formula; symmetry; system; method; ΔEf [eV atom⁻¹]
KBaAg2Te4; No. 99; -; r2SCAN+rVV10; -0.9
Fe3Rh; Fm-3m; -; GGA-PBE; 0.0
MoTcO5; Pnma; -; r2SCAN+U; -1.8
KNiP; No. 129; -; r2SCAN+rVV10; -0.5
CaCu4MgO8; No. 82; -; r²SCAN; -1.4
Ca2YI6; P2/m; -; r2SCAN+rVV10; -1.7
wurtz-stannite copper zinc silicon sulfide; -; -; r²SCAN; -0.7
HfZr2VAl3; P-6m2; -; r²SCAN; -0.3
NaBa4B3N6; No. 229; -; r²SCAN; -1.2
Li2BaW2O8; No. 150; -; r²SCAN; -2.6
YAl2Si2; P-3m1; -; GGA-PBE; -0.4
Zr4TcB2As; No. 140; -; r²SCAN; -0.9
K2CuSb; Cmcm; -; r2SCAN+rVV10; -0.4
Mn4NF5; No. 65; -; r2SCAN+U; -2.2
Mg2VO3; No. 8; -; r²SCAN; -2.7
triclinic ruthenium tetraphosphide; -; -; GGA-PBE; -0.5
Zn2Mo3O8; No. 156; -; r2SCAN+U; -1.8
Ca2Mn3O8; No. 166; -; r²SCAN; -2.5
ScMgGa; No. 189; -; r²SCAN; -0.5
NbVMoO8; No. 1; -; r2SCAN+U; -2.4
Fe2CuBe3; P63/mmc; -; GGA-PBE; -0.1
W2Ni2BeSi; Cmcm; -; r²SCAN; -0.4
Sr2BeN2; No. 139; -; r²SCAN; -1.0
Cs2Se5; No. 19; no spin; r2SCAN+rVV10; -0.7